First-principles data

| Compound | Symmetry | Case | Method | Remark | Result |
|---|---|---|---|---|---|
| SnGeSe2S | P21 | - | rev-vdW-DF2 | - | volume 26.5 A^3/atom |
| Ca3Cu2Al7 intermetallic | C2/m | (100) slab, 9.0 Å slab | PBEsol | - | surface formation energy 1.11 J m⁻² |
| CrIr2Pd intermetallic | R-3m | (11-20) slab, 13.4 Å slab | rMS-RPBEl | - | workfunction 4.53 eV |
| Ti2V2Ir intermetallic | I4/mmm | (110) slab, 8.6 Å slab | PBEsol | - | surface formation energy 2.47 J m⁻² |
| ordered Sc0.875In0.125N | Pmmm | Si substitutional on N (site 2 of 5), sublattice concentration 1/16 | PBEsol | doubtful | total spin magnetic moment of the cell 0.376 μB; largest on-site spin moment 0.097 μB |
| HfTi3VN5 | R3m | Fe substituting for V, 1 in 4 | optB88-vdW | - | density of electronic states g(E) within roughly 0.4 eV on either side of the Fermi level 0.461 states/eV per atom; DOS spin polarization near EF 6.67 %; total spin magnetic moment of the cell 5.897 μB; largest on-site spin moment 3.153 μB |
| Hf3Cu6Ga5 | C2/m | neutral Hf vacancy (17-fold site), 28-atom cell, from the pure elements | AM05 | doubtful: it includes the strain energy of another functional's geometry | defect formation enthalpy ΔHf 3.16 eV |
| W5Mo4 intermetallic | C2/m | - | HSE06 | doubtful: it includes the strain energy of another functional's geometry | ΔEf 0.00 eV/atom |
| cadmium zinc oxide (CdZn5O6) | C222 | neutral O vacancy (next to 1 Cd and 3 Zn), vs. pure elements, 24 atoms/cell | HSE06 | doubtful: it includes the strain energy of another functional's geometry | defect formation enthalpy ΔHf 3.33 eV |
| MnAgZn intermetallic | P4/nmm | (110) slab, 5.9 Å slab | optPBE-vdW | doubtful: it includes the strain energy of another functional's geometry | surface formation energy 1.42 J m⁻² |
| ZrPd6Zn intermetallic | P4/mmm | - | HSEsol | - | density of electronic states g(E) within roughly 0.4 eV on either side of the Fermi level 0.395 states/eV per atom |
| sodium lithium silver iodide (NaLi2AgI4) | Aem2 | - | HSE06 | - | volume 36.4 A^3/atom |
| uranium chromium oxide (UCrO4) | P2_1/c | (001) slab, 5.3 Å slab | PBEsol | - | largest on-site spin moment 2.280 μB |
| BaLaAu4 intermetallic | P6/mmm | (11-20) slab, 9.5 Å slab | r2SCAN | - | workfunction 3.34 eV |
| magnesium iridium oxide (MgIr2O6) | P4_2/mnm | neutral Ir vacancy, 36-site supercell | HSE06 | - | density of electronic states g(E) within roughly 0.4 eV on either side of the Fermi level 0.222 states/eV per atom |
| NbRh intermetallic | P2_1/m | (010) slab, 6.8 Å slab | MACE-MPA-0 (machine-learned potential) | - | surface formation energy 2.02 J m⁻² |
| Mn2CoGa | F-43m | Cu substituting for Co, 1 in 8 | PET-OMat-S (machine-learned potential) | - | substitution energy E_sub 0.64 eV |
| ScHfZn2 | Fm-3m | - | r2SCAN+SOC | - | density of electronic states g(E) within roughly 0.2 eV on either side of the Fermi level 0.820 states/eV per atom; mean Fermi velocity ⟨vF⟩ 2.707 10⁵ m/s |
| Zr2VCo3 | P63/mmc | (10-10) surface, 13.0 Å film | AM05 | - | workfunction 3.07 eV |
| MnSnSb2O8 | Cmmm | (010) slab, 10.2 Å slab | HSE06 | not the ground state | largest on-site spin moment 4.375 μB |
| scandium manganese sulfide (ScMnS2) | P4/mmm | - | HSE06 | - | magnetic moment 1.07 Bohr magnetons per atom |
| Y3PdIn2Al3 intermetallic | P-62m | (10-10) slab, 12.3 Å slab | r2SCAN+SOC | doubtful: it includes the strain energy of another functional's geometry | surface formation energy 1.22 J m⁻² |
| ordered Hf0.5Ti0.5C | Pmmn | - | PET-OMAD-S (machine-learned potential) | without LO-TO splitting | highest Γ-point phonon frequency 684 cm-1 |
| magnesium indium tin arsenide (MgIn2SnAs4) | I-42m | Ga substitutional on Mg, sublattice concentration 1/4 | r2SCAN+SOC | doubtful: it includes the strain energy of another functional's geometry | substitution energy E_sub 1.25 eV |